Calculated properties

crystal, theory, remark, "defect segregation energy, E_seg, from the WSi2 bulk to the boundary (negative for attraction) [eV]"
diffusion of the interstitial H along the (114)[1-10] symmetric tilt grain boundary in C11b WSi2, DFT (r2SCAN), not checked against measurements, -1.04